formula, space group, system, method, result
Cu2BeSiTe4, "I-42m, no. 121", (101) facet, DFT-r2SCAN, specific surface energy 0.39 J m⁻²
Ti2TaCo, "Fm-3m, no. 225", -, r2SCAN+rVV10, "maximum magnetic moment on an individual atom 1.39 μB; magnetisation μ0M 0.35 T; magnitude of the spin polarization at the Fermi level 39 %; lowest energy among non-FM spin configurations, referenced to FM 36 meV per magnetic atom"
weberite-type La3TaO7, -, -, "MPB, on r2SCAN with the gap of HSE06", short-wavelength limit of anomalous group-velocity dispersion in a waveguide 586 nm
ZrSnTe, "P4/nmm, no. 129", -, "Ziman's formula (on r2SCAN's electron-phonon coupling, with PBEsol's spin-orbit correction)", "phonon-limited TCR at 300 K (r2SCAN, including any SOC correction) 0.357 % per K"